First-principles data

Cu(111) (clean surface), reaction [C4H9S]* + Si(NCO)4 → NCO* + [C4H9S]Si(NCO)3 at a full inhibitor layer of butanethiol (bound by BuSH → C4H9S* + ½ H2; 6.1 per nm²), less one molecule per cell,, 1.48 nm² cell by r2SCAN+rVV10 => reacting Si-S distance at the transition state 2.11 Å, reacting Si-N distance at the transition state 2.62 Å, reacting N-Cu distance at the transition state 1.98 Å